First-principles data

| formula | case | method | remark | shortest bond length Ta-Cl [Å] | longest bond length Ta-Cl [Å] | bond length Ta-N (to the surface) [Å] | height above the adsorbate-free surface's top heavy atom [Å] |
|---|---|---|---|---|---|---|---|
| pristine TiN(100) | Ta atom (in Cl4Ta; bonded to 4 Cl, and to N of the surface) of the adsorbed product of the step TaCl5 → TaCl4* + Cl*, coverage 0.86 per nm² | r2SCAN+rVV10 | the product may have lower forms | 2.38 | 2.41 | 1.98 | 2.0 |